Calculated properties

Task: estimate the ωB97M-V/SMD//B3LYP-D4 with no outer waters result for the [Ga(C6H4O2)(H2O)4]⁺ cation in water (octahedral, singlet, ligand bound by 2 phenolic O; ligand, in any protonation state: catecholate).
Answer: Wiberg bond order from Ga to the ligand's phenolic O 0.54, smallest Wiberg bond order among the Ga–OH2 bonds 0.33 and largest Ga–O(water) Wiberg bond index 0.37